Computed values

r2SCAN+rVV10 gives non-crystalline Ga30.8Sn4.6Si3.1O61.5 (remark: a learned potential made the glass) a density of 5.212 g/cm³, a Young's modulus of 117.886 GPa, a mean coordination of the cations of 4.733, a mean bond length of 1.901 Å and a formation energy of -2.054 eV/atom.
r2SCAN+rVV10 gives amorphous Al52Ta18Ti17Si13 oxide (remark: a learned potential made the glass) a density of 4.35 g/cm³.
r2SCAN+rVV10 gives non-crystalline Ti29.9Ta3O67.2 (remark: a learned potential made the glass) a density of 4.426 g/cm³, a Young's modulus of 113.300 GPa, a mean coordination of the cations of 5.656, a mean bond length of 1.945 Å and a formation energy of -3.259 eV/atom.
r2SCAN+rVV10 gives non-crystalline arsenic-selenium-sulfur (43 at.% As, 17 at.% Se and 40 at.% S) (remark: a learned potential made the glass) a density of 3.59 g/cm³.